First-principles data

r2SCAN on HSE06 geometries gives a pair made of Te on a lattice site and S on a lattice site in diamond cubic Si (+1 charge state, S = 1/2, symmetry close to Cs) (remark: probably depends on the cell's size; sensitive to the k-mesh) a N↑ − N↓ summed over all S atoms of 0.03 electrons, a N↑ − N↓ summed over all Si atoms of 0.96 electrons and a N↑ − N↓ summed over all Te atoms of 0.01 electrons.